DFT results

InGaO3 (Cm), +1% uniaxial strain along [010] by PBE → harmonic mean of the directional hole effective masses 1.991 m₀
CdPTe3 (No. 12) by PBEsol+D3(BJ) (remark: doubtful: the gap is so narrow that the bands may be inverted) → harmonic mean of the directional hole effective masses 0.412 m₀
LiGaF4 (P-43m) by PBEsol (remark: doubtful) → harmonic mean of the directional hole effective masses 2.485 m₀
Li2CdSnS4 (Pmn21) by rev-vdW-DF2 → harmonic mean of the directional hole effective masses 0.757 m₀